DFT results

crystal & symmetry & system & method & result \\
\hline
KReF6 & Fm-3m & +3% uniaxial strain along [110], other dimensions held & GGA-PBEsol & mean distance to the nearest neighbour 1.982 Å; shortest distance from F to its first shell of neighbours 1.892 Å; longest distance from F to its first shell of neighbours 1.892 Å \\
C₁₀H₁₀Br₂CdN₆O₂ & No. 2 & keeping the C₁₀H₁₀Cl₂CdN₆O₂ lattice & rVV10 & mean distance to the nearest neighbour 1.288 Å; mean distance from the Br site to its 6 nearest neighbours 2.757 Å \\
MgV₃N & No. 221 & keeping the MgTi₃N lattice & r²SCAN & mean distance to the nearest neighbour 2.265 Å; mean distance from the V site to its 2 nearest neighbours 2.092 Å \\
Sc3Ti5N8 & R-3m & +2% uniaxial strain along [1-100], other dimensions held & r²SCAN & mean distance to the nearest neighbour 2.152 Å; shortest distance from Sc to its first shell of neighbours 2.212 Å; longest distance from Sc to its first shell of neighbours 2.234 Å \\
BiN₂F₅ & No. 71 & keeping the SbN₂F₅ lattice & HSE06+D3 & mean distance to the nearest neighbour 1.751 Å; mean distance from the Bi site to its 6 nearest neighbours 1.979 Å \\
Hf₅Te₄ & No. 87 & sheared by +1.5% between the [001] and [100] axes & r²SCAN & mean distance to the nearest neighbour 2.917 Å; shortest distance from Hf to its first shell of neighbours 2.895 Å; longest distance from Hf to its first shell of neighbours 3.785 Å \\
LuFeSi & No. 62 & keeping the ScFeSi lattice & r²SCAN & mean distance to the nearest neighbour 2.434 Å; mean distance from the Lu site to its 16 nearest neighbours 2.972 Å \\
La₂Cu₆In & No. 164 & keeping the La₂Cu₆Al lattice & r²SCAN & mean distance to the nearest neighbour 2.603 Å; mean distance from the In site to its 6 nearest neighbours 2.725 Å \\